First-principles data

H2_ads → 2 H_ads on Mo(110) ((CH3)3CN precoverage = 2.9 nm⁻²), surface cell area 1.75 nm² by r²SCAN+rVV10//rev-vdW-DF2 (remark: the same calculation in rev-vdW-DF2 missed its lab check on clean surfaces' barriers; the clean surface's cell may differ in width) -> energy of the transition state less that on the clean surface, both relative to the gas 0.02 eV